| Formula | System | Method | Remark | Result |
|---|---|---|---|---|
| bare GaN(10-10) | O atom (in C2H3O2; bonded to C, and to Ga of the surface; one of 2 alike) of reacted acetic acid (split into C2H3O2 (on Ga) and H (on N)), coverage 1.01 per nm² | r²SCAN+rVV10 | other products may be lower | oxygen–carbon bond length 1.26 Å; r(O_ads–Ga_surf) 1.96 Å; Δz above the uppermost heavy atom of the adsorbate-free surface 1.7 Å |
| reaction NH3* + Br* → NH2* + HBr* on Si-terminated C54-TiSi2(111) | - | optB88-vdW//rev-vdW-DF2 | the same calculation in rev-vdW-DF2 missed its lab check | reaction barrier referenced to the separately adsorbed reactants 1.09 eV |
| gas-phase dissociative electron attachment e⁻ + 4-MeOC6H4NH2 → C6H6N⁻ (SMILES Nc1cc[c]cc1) + OCH3 | parent molecule: 4-methoxyaniline | ωB97M-V//ωB97X-D3(BJ) | not checked against measurements | reaction threshold energy from thermochemistry at 0 K 3.27 eV |
| the reaction MoNBr3* → MoBr3* + N* on Mo/N-terminated β-Mo2N(001) | - | harmonic transition-state theory on r²SCAN+rVV10//rev-vdW-DF2 | the same calculation in rev-vdW-DF2 missed its lab check on barriers; the barrier may be far too high, as the path may not begin at the reactant's lowest pose; a reactant or product has no intact minimum | log10 of the rate constant of the forward reaction in s⁻¹ at 200 °C -2.8; log10 of the rate constant of the forward reaction in s⁻¹ at 300 °C 0.0; log10 of the rate constant of the forward reaction in s⁻¹ at 400 °C 2.0 |
| amorphous In-Ga-Zn oxide (In:Ga:Zn = 1:3:6) | H atom (neighbours In at 1.72 Å (which has 4 O); nearest O at 2.47 and 2.56 Å) at an O vacancy holding two H (charge 0; as two H on metals; the missing O was bonded to 1 In, 1 Ga and 2 Zn; nearest metals Ga at 1.8 Å, Zn at 1.8 Å, Zn at 2.5 Å, In at 2.9 Å and Zn at 3.5 Å) | HSE06 on r²SCAN geometries | such values missed their lab check, which had only other elements; a learned potential made the glass; includes a lasting rearrangement of the glass | ²H NMR quadrupolar coupling parameter C_Q 0.063 MHz; electric-field-gradient (EFG) asymmetry η 0.03 |
| trivalent Ge center back-bonded to two Ge atoms and one O atom near the Ge(001)/GeO2 interface | 0.9 Å into the Ge from interface 1, total charge 0, reaction: Ge-H + H′2 → Ge-H′ + HH′ | HSE06 | one path at one site in one model; an end point may not be fully relaxed; not checked against measurements | reaction energy ΔEr (EFS − EIS) -0.19 eV |
| amorphous Ga-Zn oxide (Ga:Zn = 5:1) | O atom (neighbours Ga at 1.81 Å (which has 5 O), Ga at 1.81 Å (4 O), Ga at 2.28 Å (4 O); 4.45 Å from the defect) at an O vacancy holding one H (charge 0; as H on metal; the missing O was bonded to 3 Ga; nearest metals Ga at 1.8 Å, Ga at 1.9 Å, Ga at 2.3 Å, Ga at 2.9 Å and Ga at 3.3 Å) | HSE06 on r²SCAN geometries | a learned potential made the glass; this form is never the stable one in HSE06 | s-orbital spin population in the atom's PAW sphere 0.004 electrons; p component of the local spin magnetization in the PAW sphere 0.039 electrons |
| bare a-InGaZnO4 | surface Zn atom (bonded to 3 O, and to C of the adsorbate; 0.9 Å below the adsorbate-free surface's top heavy atom) beside intact adsorbed GaEt3, adsorbed at an areal density of 0.86/nm² | r²SCAN+rVV10 | one small patch, and a learned potential made the glass; partly dissociated, with a bond stretched by over 18%; at best metastable, as a reacted form is lower | shortest Zn–O bond 1.88 Å; longest Zn-O bond distance 2.10 Å; substrate–adsorbate bond distance d(Zn–C) 2.05 Å |